Calculated properties

[LDA] Mo4Re3Si22W4 (C2/m, monoclinic), compare: mixture: band gap calculated within the local density approximation = 0.00 eV
[LDA] Pt3Sb4Zr3 (I-43d, cubic), compare: mixture: band gap calculated within the local density approximation = 0.80 eV
[LDA] BeK2S4Si (P2/c, monoclinic), compare: mixture: band gap calculated within the local density approximation = 3.10 eV
[LDA] diniobium pentoxide (Nb2O5) (C2/m, monoclinic), compare: structure: band gap calculated within the local density approximation = 2.62 eV; vs experiment: Nb2O5 (amorphous): band gap 3.4 eV
[LDA] N12Nb7Ti (Pm, monoclinic), compare: mixture: band gap calculated within the local density approximation = 0.00 eV